First-principles data

crystal	space group	functional	ΔH_f [eV/atom]
Y4CoGa3	Pmm2	r2SCAN	-0.54
ordered Hg0.75Zn0.25Te	No. 121	HSE06	-0.36
Y3SbSe2	No. 71	r2SCAN	-1.80
ZnSnGeAsP	No. 1	HSE06	-0.06